Computed values

According to r2SCAN, Ag5Ga3Te8 in P-4 has an E_f of -0.24 eV atom⁻¹.
At the r2SCAN level, ThAuH in Cmcm shows a computed bandgap energy of 0.00 eV.
According to r2SCAN, BeSiAs2 in P-4m2 has a crystallographic density D_x of 4.11 g/cm3, a signed distance to the hull of all other phases (positive above) of 7 meV per atom and an atomization energy per atom of 3.84 eV atom⁻¹.
According to r2SCAN, Li2C2(101) in Cmce has a surface formation energy of 0.52 J/m2.
According to r2SCAN, TaPt2 in Cmcm has an E_f of -0.82 eV atom⁻¹.
According to r²SCAN+rVV10, Ca15Mg6Sb4As2S12(102) in C2/m (remark: may be polar) has a surface formation energy of 0.64 J/m2.
At the r2SCAN level, La2Ta2O7Cl2 in C2/m shows a total magnetic moment per atom of 0.00 μB per atom.
At the r2SCAN level, ScPd7 in I4/mmm shows a shear modulus of 51 GPa and an elastic modulus (E) of 140 GPa.
At the r²SCAN+rVV10 level, Ca5N3 in C2/m (remark: the magnetic order is undecided) shows a maximum local magnetic moment of 0.06 μB, a saturation magnetization of 0.03 T and an absolute spin polarisation at the Fermi level of 14 %.
At the r2SCAN level, Ti7In2B12 in P-6m2 shows an E_f of -0.97 eV atom⁻¹.
According to HSE06, Li5InO4 in Pmmn has an E_f of -1.78 eV atom⁻¹.
According to HSE06, Mn3Hf(SeO3)8 in P-1 has a mean atomic volume of 15.5 Å^3/atom.